Simulation summary

At the rev-vdW-DF2 level, hydrogen abstraction from HCOOH* by acac*, yielding HCOO* and Hacac*, on Ir(100) (Hacac: acetylacetone (enol), acac: acetylacetonate) (remark: this method missed its lab check; the barrier may be too low, as DFT didn't follow the whole path; a lower minimum lies just before the saddle) shows an activation barrier from the separately adsorbed reactants of 0.05 eV.